Q: What does MACE-MPA-0+D3(BJ) (machine-learned potential) give for ZrTi3S6O2 [Amm2] (remark: doubtful: the cell and its end members may not have kept one structure)?
A: The excess enthalpy over a mechanical mixture of Cmmm ZrTi3O8 and Cmmm ZrTi3S8 is 62.25 meV atom⁻¹.

Q: What does PBE give for ZrTi3S5O3 [Amm2] (remark: doubtful: the cell and its end members may not have kept one structure)?
A: The excess enthalpy over a mechanical mixture of Cmmm ZrTi3O8 and Cmmm ZrTi3S8 is 107.8 meV atom⁻¹.